Calculated properties

Mo native oxide, modeled as a-MoO$_{3}$ with 4.1 OH/nm², reaction butanal → C4H7O* + H* (as an enolate), 1.46 nm² slab cell, gas phase at 10 Pa by transition-state theory on rev-vdW-DF2//r2SCAN+rVV10 (remark: this method missed its lab check on sticking probabilities; one patch of a glass that a learned potential made; with estimated vibrations) -> log10 of the rate constant from the adsorbed state in s⁻¹ at 250 °C -1.2
a-InGaZnO (In:Ga:Zn = 2:1:1), Ga atom (with a share of the trapped electrons; neighbours O at 1.89, 1.90 and 1.96 Å; nearest metal In at 2.87 Å; 1.43 Å from the defect) at an O vacancy (charge 0; the missing O was bonded to 1 In, 1 Ga and 1 Zn; nearest metals Ga at 1.4 Å, In at 1.8 Å, Zn at 2.0 Å, In at 3.6 Å and In at 3.8 Å) by r²SCAN (remark: a learned potential made the glass) -> increase in s-electron count within the atomic sphere relative to the same atom without the defect 0.09
fluorine-terminated m-HfO$_{2}$($\bar{1}$11) with a F surface density of 18.3 nm⁻², ligand transfer F* + Al(C2H5)3 → C2H5* + AlF(C2H5)2, which hands C2H5 to a top Hf atom (originally bonded to 5 F and 3 O), cell area 1.31 nm² by RPBE//r2SCAN+rVV10 (remark: r2SCAN+rVV10 missed its lab check on barriers; a higher saddle may lie on the way; the starting site has a lower form; the surface is metastable, as it has a lower form) -> activation energy from the adsorbed state 0.78 eV, relative energy of the transition state, with the separated reactants as zero 1.07 eV, backward barrier from the adsorbed product state 2.18 eV, overall activation energy with desorption included, taken as the largest climb from any state to a later one 1.51 eV
hydroxylated α-cristobalite SiO$_{2}$(101) with 4.9 single silanols per nm², reaction O-Co(C5H5)* + H2O → O-Co(OH)* + CpH (co-reactant's ligand exchange; following O-H* + CoCp2 → O-Co(C5H5)* + CpH; the grafted Co is bonded to one O and one OH of the surface), surface supercell of 1.63 nm² by r2SCAN+rVV10 (remark: not checked against measurements; the reference surface isn't in its lowest form; the reference surface relaxed to a lower form) -> reaction energy after desorption of the gaseous product, relative to the separated reactants 0.93 eV, overall reaction energy at the best site found, separated reactants to separated products 0.59 eV, reaction energy to the adsorbed product state, referenced to the separated reactants, before desorption -0.13 eV, desorption energy of the gas-phase product 1.07 eV
otherwise H-covered Si(001)-2×1, with its top layer of Ge, band of the wag of H bonded to B and Ge (mixed with the rock of BH2 bonded to two Ge; twist of BH2 bonded to two Ge; one mode per cell) at the reacting site after the step B2H6(g) → BH3* + BH3(g) (at the two atoms of one dimer (bare Ge and bare Ge)), simulation cell of 2.4 nm² by PBEsol (remark: not checked against measurements; the product may have lower forms) -> IR intensity per cell with the field normal to the surface 0.0 km/mol
free-standing (101) slab of polar orthorhombic (Pca21) Hf$_{0.5}$Zr$_{0.5}$O$_{2}$ with 8 cation layers, polar c axis, layer-by-layer Hf/Zr ordering, 1 adsorbed H$_{2}$O per face per 37 Å² surface unit cell by PBEsol on r2SCAN+rVV10 geometries (remark: not checked against measurements; it may have no barrier to the lower form; sensitive to the arrangement of H; only metastable) -> vacuum level difference between the polar faces (positive minus negative) -1.71 eV
CC(O)CC(CF3)O adsorbed on Al-terminated θ-CuAl2(001) by rev-vdW-DF2 (remark: the surface itself rearranges) -> shortest C–Al bond length between adsorbate and surface 1.96 Å, shortest O–Al bond length between adsorbate and surface 1.81 Å, longest C-C bond length in the adsorbate 1.52 Å, longest C–O bond in the adsorbed species 1.35 Å, longest C–F bond in the adsorbed species 1.37 Å
cristobalite-like GeSe$_{2}$ in I$\bar{4}$2d, As$_\text{i}$ by r2SCAN+rVV10 (remark: this charge state isn't settled) -> As–Se nearest-neighbour bond length for charge 0 2.38 Å, As–Ge nearest-neighbour bond length for charge -1 2.43 Å, As–Ge nearest-neighbour bond length for charge -2 2.43 Å